DFT results

* α-Sc, (10-11) facet, 5.0-Å-thick slab: SevenNet-l3i5 (machine-learned potential) surface energy 0.85 J/m2
* B2NAs (space group C2/m), (010) surface, 6.5 Å film: PET-MAD-S 1.6 (machine-learned potential) surface energy 0.35 J/m2
* Sc2InN3 (space group C2/m), (100) surface, 4.7 Å film: PBE (remark: doubtful: it includes the strain energy of another functional's geometry) surface energy 2.24 J/m2
* φ-AgIn2 (space group I4/mcm), (101) surface, 4.3 Å film: PET-MAD-S 1.6 (machine-learned potential) surface energy 0.61 J/m2